Relaxed structures from a DFT study of a free-standing (10-10) film of 6 cation layers cut from wurtzite (P63mc) AlN; 2×1 cell, with 3 H2O taken up on each face per 31 Å² cell

They can include metastable forms, forms that only their symmetry keeps from distorting, and reference structures, such as a clean host or a free molecule. Many lattices were held, and may come from another functional. Learned potentials proposed many of the starting structures, and made any amorphous part.

A film (24 Al, 12 H, 24 N and 6 O atoms), relaxed in r2SCAN+rVV10:
66
Lattice="6.2034 0 0 0 4.9695 0 0 0 36" pbc="T T F"
H 4.925 2.429 7.013
N 4.693 2.412 8
H 3.906 3.049 8.144
H 4.364 1.468 8.196
H 5.837 3.781 8.6
H 2.094 4.598 8.67
O 0.166 4.497 8.998
O 3.011 4.667 8.991
H 6.161 2.157 9.784
Al 3.092 0.031 10.678
Al 0.017 4.929 10.655
N 0.012 1.86 10.77
O 3.109 1.838 10.964
Al 1.567 2.509 11.615
Al 4.651 2.502 11.609
N 1.568 4.381 11.603
N 4.642 4.377 11.558
Al 1.557 0.006 13.388
Al 4.656 0.004 13.369
N 1.549 1.904 13.398
N 4.666 1.904 13.391
Al 0.005 2.492 14.293
Al 3.108 2.489 14.286
N 0.001 4.389 14.277
N 3.111 4.388 14.279
Al 0.003 0.006 16.07
Al 3.108 0.006 16.071
N 0.005 1.903 16.081
N 3.107 1.903 16.077
Al 1.557 2.491 16.974
Al 4.658 2.492 16.973
N 1.556 4.388 16.966
N 4.658 4.388 16.968
Al 1.555 0.007 18.758
Al 4.657 0.007 18.758
N 1.556 1.904 18.766
N 4.657 1.903 18.763
Al 0.003 2.491 19.661
Al 3.109 2.492 19.662
N 0.003 4.388 19.655
N 3.107 4.389 19.65
Al 0.001 0.006 21.444
Al 3.106 0.008 21.437
N 3.109 1.905 21.455
N 6.201 1.904 21.454
Al 1.553 2.492 22.346
N 1.561 4.39 22.329
N 4.647 4.389 22.342
Al 4.656 2.489 22.366
Al 1.545 0.027 24.107
Al 4.664 0.02 24.122
N 1.54 1.9 24.131
N 4.668 1.896 24.178
O 0.006 4.333 24.768
N 3.101 4.344 24.971
Al 3.093 2.442 25.091
Al 0.017 2.526 25.068
H 3.076 4.765 25.911
O 3.018 1.807 26.7
O 0.152 2.319 26.758
H 2.129 1.931 27.073
H 6.014 1.506 27.23
H 5.494 4.147 27.618
H 4.334 0.365 27.791
N 5.302 0.113 27.98
H 5.405 0.066 28.987

A film (24 Al, 12 H, 24 N and 6 O atoms), relaxed in r2SCAN+rVV10:
66
Lattice="6.2034 0 0 0 4.9695 0 0 0 36.2" pbc="T T F"
H 3.891 2.542 6.977
N 4 2.589 7.983
H 4.968 2.839 8.168
H 3.807 1.654 8.346
H 3.292 3.983 8.736
H 0.976 4.407 8.891
O 2.953 4.796 9.208
O 0.086 4.283 9.264
H 0.029 2.273 10.055
Al 3.089 0.035 10.898
Al 0.012 4.919 10.874
N 0.005 1.852 10.994
O 3.1 1.841 11.198
Al 4.646 2.499 11.844
N 1.566 4.378 11.835
N 4.642 4.374 11.788
Al 1.561 2.505 11.859
Al 1.555 0.002 13.62
N 1.547 1.899 13.637
N 4.664 1.899 13.625
Al 4.655 4.968 13.6
Al 0.002 2.488 14.528
Al 3.106 2.485 14.522
N 3.11 4.384 14.512
N 6.202 4.385 14.511
Al 0.001 0.004 16.304
Al 3.107 0.003 16.305
N 0.002 1.9 16.316
N 3.106 1.9 16.311
Al 1.554 2.488 17.208
Al 4.655 2.489 17.208
N 1.554 4.386 17.2
N 4.656 4.385 17.202
Al 1.553 0.004 18.992
Al 4.656 0.004 18.992
N 1.554 1.901 19.001
N 4.655 1.9 18.998
Al 0.001 2.488 19.896
Al 3.107 2.489 19.897
N 0.002 4.385 19.889
N 3.105 4.385 19.885
Al 0.001 0.002 21.679
Al 3.106 0.005 21.672
N 3.109 1.901 21.69
N 6.201 1.9 21.689
Al 1.552 2.488 22.581
Al 4.656 2.485 22.601
N 1.561 4.386 22.564
N 4.647 4.385 22.576
Al 1.546 0.022 24.342
Al 4.664 0.017 24.356
N 1.541 1.895 24.366
N 4.668 1.892 24.413
O 0.006 4.328 25.003
N 3.101 4.34 25.206
Al 3.094 2.437 25.327
Al 0.017 2.522 25.303
H 3.077 4.76 26.146
O 3.02 1.802 26.937
O 0.152 2.313 26.992
H 2.13 1.925 27.31
H 6.015 1.5 27.464
H 5.498 4.141 27.853
H 4.337 0.357 28.028
N 5.305 0.105 28.217
H 5.409 0.057 29.223

A film (24 Al, 12 H, 24 N and 6 O atoms), relaxed in r2SCAN+rVV10:
66
Lattice="6.2034 0 0 0 4.9695 0 0 0 36.3" pbc="T T F"
H 2.341 2.534 7.024
N 2.224 2.577 8.029
H 1.252 2.819 8.206
H 2.421 1.643 8.392
H 2.919 3.978 8.783
H 5.233 4.403 8.934
O 6.122 4.278 9.309
O 3.254 4.794 9.253
H 6.177 2.272 10.099
Al 3.118 0.032 10.942
Al 6.194 4.916 10.918
N 6.201 1.849 11.038
O 3.106 1.838 11.243
N 1.564 4.371 11.832
Al 1.56 2.496 11.888
Al 4.646 2.502 11.903
N 4.641 4.375 11.879
Al 1.551 4.964 13.643
N 1.542 1.895 13.668
N 4.66 1.895 13.681
Al 4.651 4.967 13.664
Al 0.001 2.484 14.572
Al 3.099 2.48 14.565
N 0.005 4.38 14.554
N 3.096 4.379 14.555
Al 0.002 4.967 16.347
Al 3.098 4.966 16.348
N 0.001 1.894 16.359
N 3.099 1.894 16.354
Al 4.651 2.482 17.249
N 1.55 4.379 17.247
N 4.652 4.379 17.241
Al 1.55 2.483 17.253
N 1.549 1.895 19.045
N 4.65 1.894 19.039
Al 1.549 4.967 19.037
Al 4.652 4.967 19.032
Al 3.102 2.483 19.939
Al 6.199 2.482 19.938
N 3.102 4.379 19.926
N 6.2 4.379 19.931
N 3.104 1.895 21.732
N 6.196 1.894 21.731
Al 3.101 4.968 21.713
Al 6.199 4.965 21.721
Al 1.548 2.481 22.623
Al 4.651 2.481 22.642
N 1.557 4.379 22.604
N 4.642 4.381 22.616
Al 1.544 0.015 24.382
Al 4.658 0.014 24.397
N 1.537 1.887 24.411
N 4.664 1.89 24.453
O 0.001 4.327 25.037
N 3.098 4.336 25.248
Al 0.016 2.519 25.335
Al 3.091 2.434 25.374
H 3.085 4.771 26.183
O 3.026 1.786 26.977
O 0.172 2.241 27.025
H 2.133 1.883 27.349
H 5.998 2.986 27.563
H 5.736 0.456 27.895
N 5.387 4.554 28.307
H 4.377 4.653 28.329
H 5.686 4.557 29.276
